First-principles data

With HSE06, we obtain for Co3Pt2Fe3 (space group R-3m) an E_form of -0.36 eV/atom. With LAK, we obtain for BiSnAg (space group P-43m) an E_form of 0.25 eV/atom. Calculations on Au4CoSn2S7 (space group C2) with mBEEF (remark: not the ground state; doubtful: it includes the strain energy of another functional's geometry) yield an E_form of -0.26 eV/atom. Calculations on ZrTi2Se2Te4 (space group P3m1) with PBEsol (remark: doubtful: it includes the strain energy of another functional's geometry) yield an E_form of -0.82 eV/atom. With HSE06, we obtain for CaHgAs (space group P63/mmc) (remark: doubtful: it includes the strain energy of another functional's geometry) an E_form of -0.55 eV/atom. With PET-MAD-S 1.6 (machine-learned potential), we obtain for Ga2YB2N5 (space group R3m) an E_form of -0.51 eV/atom. Calculations on Cs2RbLaF6 (space group Fm-3m) with HSE06 yield an E_form of -3.38 eV/atom. Calculations on MnFe2PtNi2 (space group C2/m) with PET-OMat-S (machine-learned potential) yield an E_form of -0.12 eV/atom. Calculations on calcium hafnate (space group R-3) with LDA (remark: doubtful: it includes the strain energy of another functional's geometry) yield an E_form of -3.70 eV/atom. Measurements on CaHfO3 (Pnma) find a formation enthalpy of -433 kcal/mol, or -3.755 eV/atom (298 K). With RPA@r2SCAN, we obtain for Ti2HfScN4 (space group P2/m) an E_form of -1.85 eV/atom. With r2SCAN, we obtain for Tl4S5Te (space group I4/m) an E_form of -0.21 eV/atom. Calculations on GaCrMn2O6 (space group R3) with PBEsol yield an E_form of -1.81 eV/atom. Calculations on InAl3SbAs3 (space group P1) with r2SCAN+SOC (remark: doubtful: it includes the strain energy of another functional's geometry) yield an E_form of -0.46 eV/atom. With SevenNet-0 (machine-learned potential), we obtain for InCd6Sb (space group I4/mmm) an E_form of 0.05 eV/atom. Calculations on SnCu5 (space group C2/m) with LDA (remark: doubtful: it includes the strain energy of another functional's geometry) yield an E_form of 0.08 eV/atom. With SevenNet-l3i5 (machine-learned potential), we obtain for FePt6Hg (space group P4/mmm) an E_form of -0.06 eV/atom.